Calculated properties

At the r²SCAN level, SiC (space group #156) shows a nonpolar reference energy per atom above the polar state of 765 meV/atom.
At the r2SCAN+rVV10 level, BaCaMgSbP (space group #36) shows a nonpolar reference energy per atom above the polar state of 63.1 meV/atom.
At the r2SCAN+rVV10 level, HgCdTe2 (space group P3m1) shows a nonpolar reference energy per atom above the polar state of 141 meV/atom.
At the r²SCAN level, enargite-type Cu3PSe4 shows a nonpolar reference energy per atom above the polar state of 177 meV/atom.
According to r²SCAN, Ag3PS4 (space group #31) has a nonpolar reference energy per atom above the polar state of 277 meV/atom.
According to r²SCAN, BiTaW2O10 (space group #38) has a nonpolar reference energy per atom above the polar state of 63.7 meV/atom.
According to r²SCAN, AgBi2RhO6 (space group R3) has a nonpolar reference energy per atom above the polar state of 59.7 meV/atom.
At the r2SCAN+rVV10 level, CdZnTe2 (space group Cm) shows a nonpolar reference energy per atom above the polar state of 91.2 meV/atom.
At the r2SCAN+rVV10 level, W3Se2S4 (space group P3m1) shows a nonpolar reference energy per atom above the polar state of 85.1 meV/atom.
According to r2SCAN+rVV10, Ba2YGaTe5 (space group #36) has a nonpolar reference energy per atom above the polar state of 141 meV/atom.
According to r²SCAN, BaZnTe2O7 (space group Ama2) has a nonpolar reference energy per atom above the polar state of 184 meV/atom.
At the r²SCAN level, InVO2(SeO3)2 (space group #6) shows a nonpolar reference energy per atom above the polar state of 103 meV/atom.
According to r2SCAN+rVV10, Ag3AsSe4 (space group #31) has a nonpolar reference energy per atom above the polar state of 96.8 meV/atom.
At the r2SCAN+rVV10 level, Ba2LuInSe5 (space group #36) shows a nonpolar reference energy per atom above the polar state of 85.5 meV/atom.
At the r²SCAN level, CaBiO3 (space group #146) shows a nonpolar reference energy per atom above the polar state of 61.6 meV/atom.
At the r²SCAN level, Bi2CuScS5 (space group #36) shows a nonpolar reference energy per atom above the polar state of 121 meV/atom.
At the r2SCAN+rVV10 level, 3R-MoSe2 (space group #160) shows a nonpolar reference energy per atom above the polar state of 247 meV/atom.
According to r2SCAN+rVV10, MgHg4S5 (space group #156) has a nonpolar reference energy per atom above the polar state of 78.9 meV/atom.
According to r2SCAN+rVV10, BaInAs (space group #156) has a nonpolar reference energy per atom above the polar state of 111 meV/atom.
According to r2SCAN+rVV10, 3R-MoTe2 has a nonpolar reference energy per atom above the polar state of 169 meV/atom.
At the r²SCAN level, Cu3AsS4 (space group #31) shows a nonpolar reference energy per atom above the polar state of 175 meV/atom.
At the r2SCAN+rVV10 level, CdZn4Te5 (space group #156) shows a nonpolar reference energy per atom above the polar state of 145 meV/atom.
At the r2SCAN+rVV10 level, SeS (space group #5) shows a nonpolar reference energy per atom above the polar state of 193 meV/atom.
At the r2SCAN+rVV10 level, MgHg2Se2S (space group #36) shows a nonpolar reference energy per atom above the polar state of 114 meV/atom.